When LiAg3Ru2O6 (C2/m) is calculated with DFT (r2SCAN), the ε2^inter(3 eV) is 8.0 and the ε2^inter(5 eV) is 6.0.
When Ti₅VCo₄ (No. 123) is calculated with DFT (r2SCAN), the ε2^inter(3 eV) is 27 and the ε2^inter(5 eV) is 8.7.
When ScHf₅P₆ (No. 12) is calculated with DFT (r2SCAN), the ε2^inter(0.5 eV) is 36, the ε2^inter(0.75 eV) is 14, the ε2^inter(1 eV) is 9.8, the ε2^inter(1.25 eV) is 7.4, the ε2^inter(1.5 eV) is 5.9 and the ε2^inter(2 eV) is 7.3.
We ran DFT (r2SCAN) on LaMg₆Ni₆ (No. 71) and found that its ε2^inter(3 eV) is 14 and its ε2^inter(5 eV) is 4.0.
When TaRhIr (No. 194) is calculated with DFT (r2SCAN), the ε2^inter(3 eV) is 25 and the ε2^inter(5 eV) is 17.
We ran DFT (r2SCAN) on Co2VIn (P4/mmm) and found that its ε2^inter(3 eV) is 24 and its ε2^inter(5 eV) is 10.
We ran DFT (r2SCAN) on TbAsS (No. 62) and found that its ε2^inter(0.5 eV) is 20, its ε2^inter(0.75 eV) is 22, its ε2^inter(1 eV) is 20, its ε2^inter(1.25 eV) is 17, its ε2^inter(1.5 eV) is 16 and its ε2^inter(2 eV) is 17.
When YAg8In3 (P3m1) is calculated with DFT (r2SCAN), the ε2^inter(0.5 eV) is 132, the ε2^inter(0.75 eV) is 110, the ε2^inter(1 eV) is 89, the ε2^inter(1.25 eV) is 54, the ε2^inter(1.5 eV) is 35 and the ε2^inter(2 eV) is 17.